With HSE, we obtain for LaLuN2 (P4/mmm) (remark: doubtful: it includes the strain energy of another functional's geometry) an alloy formation enthalpy from the Fm-3m parent compounds LuN and LaN of 194.9 meV per atom.